With r²SCAN+rVV10, we obtain for the reaction S-S + H2O → S-OH + H-S of one molecule with one S-S bond in amorphous GeS2 network (at one 2.06 Å bond picked as typical, with the attacked S bonded to 1 S and 1 Ge, and the leaving S to 1 S and 1 Ge at an angle of 102° to the bond) (remark: this method missed its lab check on reaction energies; a learned potential made the glass) a reaction free energy (25 °C, 1 bar of each gas) of 1.05 eV, a reaction free energy (400 °C, 1 bar of each gas) of 1.61 eV and a reaction free energy (900 °C, 1 bar of each gas) of 2.30 eV. With r²SCAN+rVV10, we obtain for the reaction Si-O + H2 → Si-H + H-O of one molecule with one Si-O bond in amorphous ZrSiO4 network (at one 1.65 Å bond picked as typical, with the attacked Si bonded to 4 O, and the leaving O to 1 Si and 2 Zr at angles of 98° and 139° to the bond) (remark: this method missed its lab check on reaction energies; a learned potential made the glass; the search is unsure in glasses with a metal; the attacked bond doesn't fully break) a reaction free energy (25 °C, 1 bar of each gas) of 2.36 eV, a reaction free energy (400 °C, 1 bar of each gas) of 2.85 eV and a reaction free energy (900 °C, 1 bar of each gas) of 3.50 eV. Calculations on the reaction Si-O + H2 → Si-H + H-O of one molecule with one Si-O bond in amorphous La2Si2O7 network (at one 1.63 Å bond picked as typical, with the attacked Si bonded to 4 O, and the leaving O to 1 Si and 2 La at angles of 103° and 134° to the bond) with r²SCAN+rVV10 (remark: this method missed its lab check on reaction energies; a learned potential made the glass; other bonds change too; the search is unsure in glasses with a metal) yield a reaction free energy (25 °C, 1 bar of each gas) of 2.70 eV, a reaction free energy (400 °C, 1 bar of each gas) of 3.17 eV and a reaction free energy (900 °C, 1 bar of each gas) of 3.81 eV. Calculations on the reaction Ta-O + H2S → Ta-SH + H-O of one molecule with one Ta-O bond in amorphous Ta2O5 (at one 1.84 Å bond picked for a low transition state, with the attacked Ta bonded to 6 O, and the leaving O to 2 Ta at an angle of 141° to the bond) with r²SCAN+rVV10 (remark: this method missed its lab check on reaction energies; a learned potential made the glass; other bonds change too; the search is unsure in glasses with a metal; the attacked bond doesn't fully break) yield a reaction free energy (25 °C, 1 bar of each gas) of 1.15 eV, a reaction free energy (400 °C, 1 bar of each gas) of 1.81 eV and a reaction free energy (900 °C, 1 bar of each gas) of 2.63 eV. Calculations on the reaction Si-CH3 + H2S → Si-SH + CH4 of one molecule with one Si-CH3 bond in OSG network (SiCOH) of composition Si22C22O33H66 with as many CH3 groups as silicon atoms (at one 1.84 Å bond picked as typical, with the attacked Si bonded to O at 1.63, O at 1.63, O at 1.63 and C at 1.84 Å, and the leaving C to 3 H and 1 Si at angles of 111°, 111° and 111° to the bond) with r²SCAN+rVV10 (remark: this method missed its lab check on reaction energies; the glass is a bond-switching model) yield a ΔG_rxn (25 °C, gas-phase byproduct, each gas at 1 bar) of -0.54 eV, a ΔG_rxn (400 °C, gas-phase byproduct, each gas at 1 bar) of -0.46 eV and a ΔG_rxn (900 °C, gas-phase byproduct, each gas at 1 bar) of -0.34 eV. Calculations on the reaction Si-C + CH3OH → Si-OCH3 + H-C of one molecule with one Si-C bond in amorphous SiOCN with 11% H (modelled as Si40O40N18C10H14) (at one 1.88 Å bond picked as typical, with the attacked Si bonded to 2 O, 1 N and 1 C, and the leaving C to 2 H and 2 Si at angles of 106°, 106° and 129° to the bond) with r²SCAN+rVV10 (remark: this method missed its lab check on reaction energies; the glass is a bond-switching model) yield a reaction free energy (25 °C, 1 bar of each gas) of 0.97 eV, a reaction free energy (400 °C, 1 bar of each gas) of 1.69 eV and a reaction free energy (900 °C, 1 bar of each gas) of 2.62 eV. With r²SCAN+rVV10, we obtain for the reaction Ti-O + H2 → Ti-H + H-O of one molecule with one Ti-O bond in amorphous SrTiO3 network (at one 1.84 Å bond picked for a low product, with the attacked Ti bonded to 5 O, and the leaving O to 1 Ti and 4 Sr at angles of 89°, 95°, 105° and 159° to the bond) (remark: this method missed its lab check on reaction energies; a learned potential made the glass; other bonds change too; the search is unsure in glasses with a metal; reducing the cations instead may be far more favourable; the attacked bond doesn't fully break) a reaction free energy (25 °C, 1 bar of each gas) of 0.61 eV, a reaction free energy (400 °C, 1 bar of each gas) of 1.10 eV and a reaction free energy (900 °C, 1 bar of each gas) of 1.74 eV.